Q: What does r²SCAN ΔSCF on r²SCAN+rVV10 geometries give for a C atom (in C9H17HfN2; bonded to H, 2 C and Hf; one of 5 alike) of the adsorbed product of the step O-H* + HfCp(NMe2)3 → O-Hf(C5H5)(NMe2)2* + HNMe2 on SiO2(101) (α-cristobalite, single SiOH: 4.9 nm⁻²) (adsorbed at an areal density of 0.61/nm²) (remark: not checked against measurements; the product may have lower forms)?
A: The carbon 1s core-electron binding energy shift (ΔCEBE) relative to C bonded to H, 2 C and Hf in tris(dimethylamino)cyclopentadienyl hafnium vapor is 0.35 eV, the initial-state part of the C 1s shift (relative to C bonded to H, 2 C and Hf in gaseous HfCp(NMe2)3) is 0.83 eV and the final-state (screening) part of the C 1s shift (relative to C bonded to H, 2 C and Hf in gaseous HfCp(NMe2)3) is -0.48 eV.